ScRbSiO4 [R-3] was studied in DD-r2SCANH with spin-orbit coupling, where its energy by which the lowest direct gap exceeds the band gap with the DD-r2SCANH functional equals 0.02 eV. CsGeBr2Cl [Cm] was studied in HSE06 hybrid DFT, where its calculated VBM–CBM gap equals 1.4 eV.